Simulation summary

Calculations on the (0001) surface plane of ilmenite-type KSbO₃ with the study of adsorption in HSE06+D4 (starting from r2SCAN's structures) yield an adsorption energy of OH by HSE06+D4 of 2.32 eV.
Calculations on Na₃₂Mn₇O₂₈(CO₄) (P1) with r2SCAN+U (remark: the magnetic order is undecided) yield a largest atomic moment of 2.39 μB, a magnetisation of 0.26 T and a lead of parallel spins over the best other order of 0.0 meV per magnetic atom.
With hybrid DFT (HSE06), we obtain for ZnIn₂SnAs₄ (I4̄2m) a calculated least direct gap of 0.49 eV and a calculated band gap with spin-orbit coupling of 0.37 eV.
With RPA, on RPBE's structures, we obtain for the (001) surface plane of YGa₆ (P4/nbm) (sites: 1) an adsorption energy of S in the RPA of -1.37 eV.
Calculations on the (100) surface of LiRh2As (Fm-3m) with DFT (r2SCAN) yield a work function of 3.5 eV.
Calculations on ZrSiO4 (I41/amd) with hybrid DFT (HSE06) yield a magnetic moment of 0.0 μB/atom.
Calculations on Nb₂IrAl₃ (P6₃/mmc) with DFT (r2SCAN) yield a magnetic moment of 0.0 μB/atom.
With r2SCAN+rVV10, we obtain for the (201) surface plane of SrLa₃Te₄ (Cmmm) a surface energy of 0.6 J/m2.
Calculations on orthorhombic perovskite LaInO₃ with DFT (r2SCAN) yield a bulk modulus of 159 GPa.
Calculations on Y₄ZrN₅ (I4/m) with DFT (r2SCAN) yield a volume of 14 Å³/atom.
With DFT (r2SCAN), we obtain for the (101̄7) surface plane of Mg₂GaSbO₆ (R3) (remark: may be polar) a surface energy of 1.4 J/m2.
Calculations on the (303̄1) surface plane of BaPd₃Cu₂ (P6/mmm) with DFT-PBEsol yield a work function of 3.8 eV.